Simulation summary

Within r2SCAN+rVV10, a surface Ge atom (bonded to 2 Si and Ge, and to Si of the adsorbate; 0.5 Å below the adsorbate-free surface's top heavy atom) beside reacted Si2Cl6 (split into Cl5Si2 (on Ge) and Cl (on Si)) on buckled-dimer Si<sub>0.5</sub>Ge<sub>0.5</sub>(100)p(2×2) surface without adsorbates (at a coverage of 0.82/nm²) (remark: one random arrangement of the alloy; other products may be lower) is found to have a shortest bond length Ge-Si of 2.41 Å, a longest bond length Ge-Si of 2.45 Å, a bond length Ge-Ge of 2.46 Å and a bond length Ge-Si (to the adsorbate) of 2.36 Å.